Calculated properties

We ran r²SCAN+rVV10 on a Cl atom (bonded to Mo) of intact adsorbed MoO2Cl2 on aminated monoclinic HfO2(001), with 3.8 bridging NH2 and 3.8 bridging OH per nm² (coverage 0.95 per nm²) (remark: the surface is metastable, as it has a lower form) and found that its bond length Cl-Mo is 2.29 Å and its height above the adsorbate-free surface's top heavy atom is 3.2 Å.